Au5SiSb [P4/mmm, No. 123], neutral Au on the Si site, 28-atom simulation cell, with respect to the elemental phases
functional: PBEsol
formation energy: 0.80 eV

Nb3CN2 [P21, No. 4]
functional: MACE-MPA-0 (machine-learned potential)
volume: 11.0 Å³ per atom

In5S7 [C2/m, No. 12], neutral S-site vacancy (site 1 of 4), 36-atom host supercell, S-rich regime
functional: HSE06
remark: doubtful: it includes the strain energy of another functional's geometry
formation energy: 1.93 eV

CrWN2 [R3m, No. 160], (11-20) surface, t_film = 4.3 Å
functional: r2SCAN
remark: not the ground state; doubtful
largest spin moment on one atom: 2.973 μB

RbAu2PSe4 [I222, No. 23]
functional: PBEsol
formation energy: -0.32 eV per atom

PtAl4Si [R-3m, No. 166], (10-10) surface, t_film = 4.9 Å
functional: optB88-vdW
density of states within about 0.2 eV of the Fermi level: 0.226 states/eV per atom

Li3ClI2 [Imm2]
functional: PBEsol
electron effective mass: 0.39 electron masses

PbSn3Se4 [Pm]
functional: r2SCAN+rVV10
hole mass (harmonic mean over directions): 0.146 m_e

BaNiO3 [P63mc, No. 186], Ta dopant on a Ba site, site fraction 1/6
functional: BLYP
net spin moment of the cell: 3 μB
largest spin moment on one atom: 0.741 μB

Ca2ZrO4 [Pbam, No. 55], (100) surface, t_film = 14.2 Å
functional: HISS
electron affinity: 2.89 eV

BaPdZnSb2 [Cmme, No. 67], Pb dopant on a Sb site (4-fold site), site fraction 1/12
functional: r2SCAN+rVV10
density of states within about 0.4 eV of the Fermi level: 0.271 states/eV per atom

Ti5Ru8Al3 [P2/m, No. 10]
functional: rev-vdW-DF2
density of states within about 0.4 eV of the Fermi level: 0.448 states/eV per atom

BaMnF6 [R-3m, No. 166]
functional: r2SCAN
magnetic moment: 0.38 μB per atom

Pt2NiSi4 [R-3m, No. 166], (11-20) surface, t_film = 7.5 Å
functional: HISS
remark: doubtful: it includes the strain energy of another functional's geometry
surface energy: 1.42 J/m²

Na3Sn2F6Cl [R-3c, No. 167], Pb dopant on a Na site (site 2 of 2), site fraction 1/6
functional: r2SCAN
lattice constant a: 5.859 Å
lattice constant c: 42.32 Å
mean distance from the doped site to its 6 nearest neighbours: 2.624 Å
change in volume per atom: 1.995 %

Ga4PAs2Sb [P-42m, No. 111], neutral P on the As site, periodic cell with 32 atoms
functional: HSE06
calculated widest gap near the Fermi level: 0.868 eV
calculated gap between filled and empty levels: 0.868 eV